DFT results

DD-PBE0 on HSE06 geometries gives Nb on Hf's site next to Sc on Hf's site in monoclinic HfO2 (space group P21/c) (charge -1, spin 1/2, about C1 symmetry, nucleus: Hf with 7 O at 2.02 to 2.26 Å, 3.39 Å from the atom with the most spin) (remark: hardly checked against measurements for such a metal; the isotropic part lacks core polarization) a ¹⁷⁷Hf isotropic hyperfine parameter a_iso of 25.4 MHz and an axial part (A∥ − A_iso)/2 of the ¹⁷⁷Hf hyperfine tensor of 0.55 MHz.